Calculated properties

RbMgAs in P4/nmm, #129; HSE06 hybrid DFT; calculated lowest direct bandgap: 1.95 eV; calculated band gap in the presence of spin-orbit coupling: 1.77 eV
PbMoO4 in I41/amd; r2SCAN0; calculated lowest direct bandgap: 5.05 eV; calculated band gap in the presence of spin-orbit coupling: 4.82 eV; theoretical density: 5.99 g/cm^3; decomposition energy (negative if stable): 41 meV per atom; vs lab value: PbMoO4 (tetragonal 4/m, I41/a): density 6.95 g/cm³ (single crystal)
In(IO3)3 in R-3, no spin; r2SCAN meta-GGA; calculated lowest direct bandgap: 3.67 eV
Ba$_4$Hf$_3$O$_8$(O$_2$)$_2$ in C2/c, #15; HSE06 hybrid DFT; calculated lowest direct bandgap: 4.67 eV